Computed values

| Crystal | Symmetry | Case | Theory | Remark | Result |
|---|---|---|---|---|---|
| [MnF(H2O)5]+ in water | - | total spin 5/2 in an octahedral environment | ωB97M-V/SMD//B3LYP-D4 with no outer waters | - | WBO(Mn–F) 0.27; minimum Mn–water Wiberg bond order 0.13; maximum Mn–OH₂ Wiberg bond index 0.14 |
| beta-Si3N4 | - | rhodium interstitial defect, overall spin moment 0 μB when the defect charge is -1, 1 μB when it is -2 | DD-r²SCAN | one charge is never the lowest (negative U); such barriers missed their lab check, and real ones can be far lower | classical electron capture barrier at charge -1 from the configuration coordinate diagram 0.03 eV; electron capture barrier from Marcus theory (initial charge state -1) 0.02 eV |
| InSb | F-43m, no. 216 | tensile axis ∥ [100], all other σij = 0 | r2SCAN | - | volumetric strain at a tensile strain of 15% 5.8 %; volumetric strain at a tensile strain of 17.5% 7.0 %; volumetric strain at a tensile strain of 20% 8.1 %; volumetric strain at a tensile strain of 22.5% 9.3 %; volumetric strain at a tensile strain of 25% 10.0 %; volumetric strain at a tensile strain of 27.5% 10.7 % |
| 2H-WSe2 | - | scandium dopant on a tungsten site | r²SCAN+rVV10 | - | net atomic charge of Sc from Bader analysis, defect charge state -2 1.58 e; net atomic charge of Sc from Bader analysis, defect charge state -3 1.57 e |
| rutile SnO2 | - | iron dopant on a tin site, charge -1, spin 5/2, about D2h symmetry, nucleus: Sn with 6 O at 2.03 to 2.08 Å, 3.69 Å from the atom with the most spin, mean of 8 alike | DD-PBE0 on HSE06 geometries | - | spin-up minus spin-down electron count in the atom's Voronoi cell 0.003 electrons |
| Zr(NMe2)4 adsorbed on bare α-Al2O3(0001) | - | 0.73 intact molecules per nm² | rev-vdW-DF2//r²SCAN+rVV10 | not checked against measurements | adsorbate binding energy Eb (more negative = stronger binding) -5.75 eV |
| dissociative electron attachment to gas-phase TeO2(OH)2 forming OH⁻ and TeO2(OH) | - | - | r²SCAN-D4//ωB97X-D3(BJ) | not checked against measurements | thermodynamic threshold energy at 0 K 1.00 eV |
| the reaction SiHN(CH3)2* → N(CH3)2* + SiH* on Si-terminated C54-TiSi2(111) | - | - | RPBE//rev-vdW-DF2 | not checked against measurements | reaction energy with each species adsorbed separately 0.42 eV |
| t-ZrO2:Y (P42/nmc) with 6.25% Y on the cation sublattice and 1.56% charge-compensating V_O on the O sublattice | - | in-plane lattice fixed to the polar phase's (111) plane at +2% biaxial strain, most stable orientation of this phase, one Zr30Y2O63 special quasirandom structure | LDA | the same calculation in r2SCAN+rVV10 missed its lab check; the tetragonal cell is distorted, and is tetragonal only on average | ΔE relative to the polar Pca2_1 film -19.3 meV per formula unit |
| amorphous SiO2 with 4.1 × 10¹⁴ Si-CH3 groups/cm² | - | etch step (*O)2Si(CH3)2 + HCl(g) → (*O)2SiCl(CH3) + CH4(g) (HCl replacing CH3), fourfold-coordinated Si, initially 1.64/1.65 Å from its O neighbors and 1.84/1.85 Å from its C neighbors, 1.84 Å bond dissociates, 1.45 nm² simulation cell | transition-state theory on HSE06-D3(BJ)//r²SCAN+rVV10 with a ωB97M-V cluster correction | r2SCAN+rVV10 missed its lab check on barriers; may include the release of crowding strain; one patch of a glass that a learned potential made; one site of one small amorphous model | common logarithm of the rate in s⁻¹ per empty site for crossing the barrier from the gas at 1 Torr and 25 °C -26.4; common logarithm of the rate in s⁻¹ per empty site for crossing the barrier from the gas at 1 Torr and 250 °C -14.1; common logarithm of the rate in s⁻¹ per empty site for crossing the barrier from the gas at 1 Torr and 600 °C -7.4; log₁₀[k(25 °C)/s⁻¹] for reaction from the adsorbed complex -21.8; log₁₀[k(250 °C)/s⁻¹] for reaction from the adsorbed complex -7.6; log₁₀[k(600 °C)/s⁻¹] for reaction from the adsorbed complex -0.1 |
| breakdown of SiH(CH3)3 already adsorbed on nickel (111) into SiH(CH3)2* and CH3* | - | - | r²SCAN+rVV10//rev-vdW-DF2 | not checked against measurements | reaction energy with each species adsorbed separately -1.22 eV |
| free pair of neutral fluorine and copper atoms | - | lowest electronic state found, head-on collision, vs. center-of-mass energy | scalar-relativistic CCSD(T) | not checked against measurements | r_min at 1000 eV 0.3985 Å; r_min at 3000 eV 0.2561 Å |
| uncovered (110) face of tungsten | - | surface W atom (bonded to H and 10 W, and to 2 C of the adsorbate; 0.1 Å above the adsorbate-free surface's top heavy atom) beside reacted EtI (split into C2H5 (on W) and I (on W)), adsorbate coverage of 0.88 per nm² | r²SCAN on r²SCAN+rVV10 geometries | other products may be lower | ground-state q_Bader(W) 0.19 e; atoms-in-molecules (AIM) charge on W with the core vacancy present and its charge counted -0.37 e |
| gas-phase dissociative ionization e⁻ + Mo(CO)5(CNMe) → Mo(CO)4(CNMe)⁺ + CO + 2 e⁻ | - | CNMe: methyl isocyanide | r²SCAN-D4//ωB97X-D3(BJ) | not checked against measurements | thermodynamic threshold energy at 0 K 9.35 eV |
| Si(100)-(2×1), with one H on each dimer atom | - | etch step H2O2(g) → H2O (near the surface, with no covalent bond to it) + O (on a further Si and a further Si), with the surface's Si-Si parted (the first reaction of H2O2 near the Si-Ge back bond of (*Ge)2(*SiH)SiH; Ge in place of two of the site's Si neighbours), 1.18 nm² cell | r²SCAN+rVV10 | not checked against measurements | E_ads of the reactant prior to reaction (more negative = stronger binding) -0.30 eV; reaction energy from the separated reactants to the product -4.94 eV |
| an NbOI2-type monolayer of NbOBr2 | - | at +4% strain along the halogen-bridged axis with the other axis held, uniform polarization reversal at fixed lattice | r²SCAN+rVV10 | not checked against measurements | switching barrier 13.82 meV per 8-atom cell |